compound & space group & system & method & specific surface energy [J m-2] \\
\hline
Mn7Ir & Fm-3m & (311) surface & r2SCAN & 2.04 \\